Simulation summary

1. TaNb2P3 (space group Cc): PET-OMAD-S (machine-learned potential) energy of formation -1.08 eV per atom
2. LiPb2ReO6 (space group No. 225): PBEsol energy of formation -1.55 eV per atom
3. SnPbZr2O6 (space group No. 25): WC (remark: doubtful: it includes the strain energy of another functional's geometry) energy of formation -2.51 eV per atom
4. AlBNP (space group No. 156): PET-MAD-S 1.6 (machine-learned potential) (remark: doubtful: it includes the strain energy of another functional's geometry) energy of formation -0.37 eV per atom
5. Ca3VCAs2 (space group No. 187): PW91 (remark: doubtful: it includes the strain energy of another functional's geometry) energy of formation -0.32 eV per atom
6. YSc2InN4 (space group No. 12): r2SCAN (remark: doubtful: it includes the strain energy of another functional's geometry) energy of formation -1.55 eV per atom
7. Mg2SnTiO6 (space group No. 123): MACE-MPA-0 (machine-learned potential) energy of formation -2.14 eV per atom
8. PbZnO2 (space group P21/m): LDA (remark: doubtful: it includes the strain energy of another functional's geometry) energy of formation -1.43 eV per atom
9. Y4Te3 (space group No. 166): r²SCAN+rVV10 energy of formation -1.31 eV per atom
10. Ba4SrSn5O15 (space group No. 123): LDA energy of formation -2.55 eV per atom
11. AsPS4 (space group No. 82): PBE energy of formation -0.04 eV per atom
12. ScZrC2 (space group No. 166): PBEsol energy of formation -0.60 eV per atom
13. W4N3 (space group No. 139): r2SCAN (remark: doubtful: it includes the strain energy of another functional's geometry) energy of formation 0.04 eV per atom
14. hexagonal K3Bi (space group P63/mmc): r2SCAN energy of formation -0.50 eV per atom [experimental value: formation enthalpy -226.4 kJ/mol]
15. Cr2Rh3Sb (space group P-3m1): PBE energy of formation -0.09 eV per atom
16. ordered AlAs0.5P0.5 (space group No. 187): PET-MAD-S 1.6 (machine-learned potential) (remark: doubtful: it includes the strain energy of another functional's geometry) energy of formation -0.07 eV per atom
17. WGeSi (space group No. 8): r2SCAN energy of formation -0.07 eV per atom
18. InAuSb2 (space group No. 156): PBEsol energy of formation 0.12 eV per atom
19. ZnAsS (space group No. 62): LDA energy of formation -0.35 eV per atom
20. TiNb4N5 (space group No. 71): PBE+SOC (remark: doubtful: it includes the strain energy of another functional's geometry) energy of formation -1.35 eV per atom
21. NbIrAl2 (space group I-4m2): PET-OMat-S (machine-learned potential) energy of formation -0.48 eV per atom
22. Ga4AlPAs4 (space group R3m): PBEsol energy of formation -0.35 eV per atom
23. CaCu2P2 (space group I4/mmm): r2SCAN energy of formation -0.65 eV per atom
24. Ti2NF2Cl (space group No. 47): PBEsol energy of formation -2.36 eV per atom
25. AuNiPdSn (space group No. 156): revPBE energy of formation 0.17 eV per atom
26. IrCoCuAl (space group No. 216): PET-OMat-S (machine-learned potential) energy of formation -0.27 eV per atom
27. CdCu3O4 (space group No. 221): PBE (remark: doubtful: it includes the strain energy of another functional's geometry) energy of formation -0.41 eV per atom
28. AuAgSc2 (space group Fm-3m): MACE-MPA-0 (machine-learned potential) energy of formation -0.56 eV per atom
29. ZrPtSe4 (space group No. 10): r²SCAN+rVV10 energy of formation -0.91 eV per atom
30. HfTi3Si8 (space group Amm2): PET-OMAD-S (machine-learned potential) energy of formation -0.66 eV per atom
31. VNb3P4 (space group No. 25): PBE energy of formation -0.96 eV per atom
32. AuCu2Sn3 (space group No. 164): PW91 energy of formation -0.09 eV per atom